Simulation summary

| crystal | system | theory | remark | average bond length for the stretching mode [Å] | Cartesian interatomic force constant along the bond [eV/Å²] |
|---|---|---|---|---|---|
| Q³ α-cristobalite SiO₂(101) surface (4.9 SiOH nm⁻²) | band of the Si-O stretch of OH bonded to Si (one mode per cell) at the reacting site after the step O-H* + InMe3 → O-InMe2* + CH4, cell covering 1.6 square nanometres | r2SCAN+rVV10 | the product may have lower forms | 1.628 | 26.3 |